The (101) surface of LaRu2P2 (I4/mmm) (11.3 Å film) was studied in r²SCAN+rVV10, where its work function equals 4.74 eV.
Within DFT-PBE, a (100)-oriented surface of TiZrSi2 (Pmn21) (5.5 Å thin film) is found to have a work function of 3.96 eV.
The (100) surface of MnAs (Pnma) (5.4 Å film) was studied in DFT-PBEsol, where its work function equals 4.70 eV.
A (110)-oriented surface of PbYPS (P4/mmm) (11.6 Å thin film) was studied in rev-vdW-DF2 (remark: doubtful), where its work function equals 3.49 eV.